Calculated properties

rhombohedral Rb2MoWCl12 [R-3m] was studied in PBEsol, where its magnetization M equals 0.12 Bohr magnetons per atom. Within LDA, tetragonal Co4Ni [I4/m] (remark: doubtful: it includes the strain energy of another functional's geometry) is found to have a formation enthalpy of 0.05 eV atom⁻¹. The (11-20) surface of BaCu2Se2 [P-3m1] (6.3 Å film) was studied in HISS+SOC, where its CBM depth below vacuum equals 1.93 eV. Within r²SCAN+D3(BJ)-ATM, Ge substituting for Nb (6-fold site) in Nb3B2 [P4/mbm] (1 in 18) (remark: doubtful: it includes the strain energy of another functional's geometry) is found to have a substitution energy E_sub of 3.74 eV. a rhombohedral Zr3C(11-20) slab [R-3m] (4.9 Å thick) was studied in PBEsol, where its work function φ equals 3.27 eV. A neutral missing I atom (3-fold site) in SrI2-type europous iodide (24-site supercell) was studied in r2SCAN, where its total spin magnetic moment of the cell equals 57 μB and its maximum spin magnetic moment on a single atom equals 7.061 μB. Within PBEsol, a monoclinic HfSnO4(001) slab [P2/c] (10.5 Å thick) is found to have a calculated Eg of 2.34 eV. Ba2SrAu [P4/mmm] was studied in optB88-vdW, where its mean density of states in a window of roughly ±0.4 eV centred on EF equals 1.061 states/eV per atom.